DFT results

At the a device simulation on DFT inputs level, beta-GeS₂ (space group P2₁/c, no. 14) (wavelength: 355, thickness: 2000, diameter: 50, bias: 3, gap: HSE06, bands: semilocal, hole mobility: 10.5) (remark: with an input set by hand) shows a photodiode hole mobility μ_h of 10.5 cm² V⁻¹ s⁻¹. According to a device simulation on DFT inputs, MgHfO₃ (space group R3̄, no. 148) (wavelength: 213, thickness: 1200, diameter: 40, bias: 3, gap: HSE06, bands: semilocal, hole mobility: 2) (remark: with an input set by hand) has a photodiode hole mobility μ_h of 2.0 cm² V⁻¹ s⁻¹.